Calculated properties

## Ag2GeSSe2 (010) surface in Cmc21, t_film = 3.6 Å
hybrid DFT (HSE06) results
calculated Eg: 2.47 eV

## IrTe5 (iridium telluride) in C2/m, (010) surface plane, t_film = 8.1 Å
hybrid DFT (HSE06) results
calculated Eg: 0.00 eV

## ordered NaMo0.5W0.5In2F6 in I4/mmm
DFT (r2SCAN) results
remark: doubtful: a missing or small moment may come from starting with too little spin, or none
calculated Eg: 0.00 eV

## Ba-Ag-Zn compound BaAg2Zn2 in Fmmm
r²SCAN+SOC results
calculated Eg: 0.00 eV

## Ni5As2 (nickel arsenide) in Ibam, (010) surface plane, t_film = 11.2 Å
HSE12s results
calculated Eg: 0.00 eV

## Ir4MgCd2Si (iridium magnesium cadmium silicide) in Amm2
hybrid DFT (HSE06) results
calculated Eg: 0.00 eV

## Ir2Pt in Cmcm, (010) surface, 11.6 Å film
DFT (r2SCAN) results
calculated Eg: 0.00 eV

## Rh5Al in Cmmm
BEEF-vdW results
calculated Eg: 0.00 eV

## Ti2FePtN (titanium iron platinum nitride) in Cmmm
hybrid DFT (HSE06) results
calculated Eg: 0.00 eV

## thortveitite-type cobalt pyrophosphate (110) surface, t_film = 5.0 Å
DFT (r2SCAN) results
remark: doubtful: two programs disagree under PBEsol
calculated Eg: 1.44 eV

## Pt-Ag compound Pt4Ag in R-3m, (10-11) surface plane, t_film = 7.2 Å
hybrid DFT (HSE06) results
calculated Eg: 0.00 eV

## Pb3PdO4 (lead palladium oxide) in I4/mmm
DFT (r2SCAN) results
calculated Eg: 0.00 eV

## Cs2ReFBr5 in I4mm
r²SCAN+D3(BJ) results
remark: not the ground state
calculated Eg: 1.57 eV

## CsRb4I5 in Immm
HISS+SOC results
calculated Eg: 4.82 eV

## Hg2Mg2BeSe3Te2 in Cm
DFT (LDA) results
calculated Eg: 0.45 eV

## ordered Hg0.2Zn0.8S0.6Te0.4 (010) surface in Cm, t_film = 8.1 Å
hybrid DFT (HSE06) results
calculated Eg: 2.62 eV